First-principles data

HfMoMn (space group Imma) by DFT (r2SCAN) -> shear modulus 73 GPa, Young's modulus 191 GPa
Y2GeO2 (space group I4/mmm) by r2SCAN+rVV10 -> energy of formation -2.7 eV per atom
Pt$_3$Y$_2$Ge$_5$ (space group Cmc2$_1$, No. 36) by DFT (r2SCAN) -> density 10.21 g/cm³, energy above competing phases 41 meV/atom, cohesive energy 5.27 eV/atom, states at Fermi level 0.27 per eV per atom
Cu$_4$Sr$_3$ (space group Cmcm, No. 63) by DFT (r2SCAN) -> volume 24 Å³ per atom
Li2BaPb3 (space group P6/mmm), gap: HSE06, wavelength: 248, period: 100, width: 30, height: 150 by Meep, on PBEsol -> wire-grid extinction ratio at 248 nm 17.7 dB, wire-grid transmittance at 248 nm 46 %
Mn$_2$BaO$_4$ (space group Pbcn, No. 60) by r2SCAN+U -> energy of formation -2.4 eV per atom
Ga$_3$YN$_4$ (space group Cm, No. 8) by evGW0 -> calculated band gap 2.7 eV
ZnAg$_2$GeTe$_4$ (space group I$\bar{4}$, No. 82) by Boltzmann equation in r2SCAN+rVV10 -> share of the lattice thermal conductivity that is tunnelling between modes at 300 K by the Boltzmann equation in r2SCAN 7.37 %, ratio of the best direction's lattice thermal conductivity to the worst's at 300 K by the Boltzmann equation in r2SCAN 1.06, lattice thermal conductivity in its worst direction at 300 K by the Boltzmann equation in r2SCAN 1.18 W/(m K), mean width of the phonons, as a share of their frequency, at 300 K by the Boltzmann equation in r2SCAN 3.97 %, mean lattice thermal conductivity at 300 K by the Boltzmann equation in r2SCAN 1.23 W/(m K)
Ta$_4$GeB (space group P4/mcc, No. 124), (112) surface by DFT (r2SCAN) -> surface energy 2.9 J/m²
Ni$_6$NbZr (space group P$\bar{6}$m2, No. 187) by DFT (r2SCAN) -> net moment 0.0 μB per atom
Sc$_2$GeTe$_4$ (space group C2/m, No. 12), temperature: 300, grain: 50 by Boltzmann equation in r2SCAN -> mean lattice thermal conductivity at 300 K by the Boltzmann equation in r2SCAN 0.95 W/(m K), lattice thermal conductivity in its worst direction at 300 K by the Boltzmann equation in r2SCAN 0.68 W/(m K), ratio of the best direction's lattice thermal conductivity to the worst's at 300 K by the Boltzmann equation in r2SCAN 1.89, mean width of the phonons, as a share of their frequency, at 300 K by the Boltzmann equation in r2SCAN 7.54 %, share of the lattice thermal conductivity that is tunnelling between modes at 300 K by the Boltzmann equation in r2SCAN 21.54 %, mean lattice thermal conductivity in r2SCAN at 300 K in grains of 50 nm 0.8 W/(m K)
ordered Mg$_{0.25}$Cd$_{0.5}$Zn$_{0.25}$Se (space group I$\bar{4}$, No. 82) by hybrid DFT (HSE06) -> lattice thermal conductivity in its best direction at 300 K by the Boltzmann equation in HSE06 6.28 W/(m K)
ScCa$_5$O$_6$ (space group C2/m, No. 12) by DFT (PBEsol) -> resistivity at 300 K 25 μΩ cm
In$_4$BaSe$_7$ (space group Pc, No. 7), (010) surface by r2SCAN+rVV10 -> ionization potential 5.8 eV
Ga$_2$Mg$_4$Nd (space group P4$_2$/mnm, No. 136), (301) surface by DFT (r2SCAN) -> work function 3.5 eV
Tm3InO (space group Pm-3m) by r2SCAN+rVV10 -> shear modulus 54 GPa, Young's modulus 137 GPa
Sc4IrIn3 (space group P4/mmm) by r2SCAN+rVV10 (remark: the magnetic order is undecided) -> net moment 0.1 μB per atom
Ag2InGaTe2Se2 (space group C2) by r2SCAN+rVV10 -> energy of formation -0.4 eV per atom
Au$_2$MgGeSe$_4$ (space group I$\bar{4}$, No. 82) by hybrid DFT (HSE06) -> calculated band gap 0.5 eV
Ga$_2$SiS (space group I$\bar{4}$2d, No. 122) by hybrid DFT (HSE06) -> least vertical distance from the electrons' band to the next, near its edge, in HSE06, up to 5 eV 0.00 eV
RuGdO$_4$ (space group C2/c, No. 15) by hybrid DFT (HSE06) -> highest vibration at Γ, without the longitudinal shift, in HSE06 785 cm⁻¹, scattering efficiency of the strongest Raman line above 50 cm⁻¹ in HSE06 1546.4 10⁻⁹ per cm and steradian, scattering efficiency of all the Raman lines above 50 cm⁻¹, longitudinal ones aside, in HSE06 4432.5 10⁻⁹ per cm and steradian, share of the strongest Raman line in the spectrum's area, in HSE06 35 %, frequency of the strongest Raman line in HSE06 785 cm⁻¹
brannerite-type zinc metavanadate (space group C2/m, No. 12) by DFT (r2SCAN) -> density 4.36 g/cm³, energy above competing phases 4 meV/atom, cohesive energy 5.43 eV/atom [experiment: ZnV2O6 (C2): density 4350 kg/m³]
FeSi-type ruthenium monosilicide (space group P2$_1$3, No. 198), temperature: 300, carriers: electrons, doping: 19 by DFT (r2SCAN) -> ratio of the best axis's peak power factor with electrons at 300 K by AMSET to the worst axis's at that doping 1.0, peak figure of merit with electrons at 300 K for an assumed lattice 3.00, electrons' deformation potential 1.0 eV, electronic permittivity, as AMSET was given it 34.2, static permittivity, as AMSET was given it 49.3
tin selenohypodiphosphate (space group Pc, No. 7) by perturbation theory (r2SCAN) -> electronic permittivity, as AMSET was given it 9.3